[r2SCAN+rVV10 with HSE06 band edges + a hydrogenic model with r2SCAN's band mass] B1 lead sulfide, arsenic-on-lead substitution (As_Pb), under the most favourable growth conditions for the dopant, Δμ_As = 0 eV and Δμ_Pb = -1 eV relative to the elemental phases (remark: not checked against measurements): formation energy (charge 0, Fermi level at VBM) = 1.08 eV
[r2SCAN on HSE06 geometries] m-hafnium oxide, vacancy–tungsten complex (V_Hf–W_Hf), charge -3, spin 1/2, about C1 symmetry, nucleus: Hf with 7 O at 1.92 to 2.32 Å, 3.98 Å from the atom with the most spin: net spin within the atom's Voronoi cell = 0.002 electrons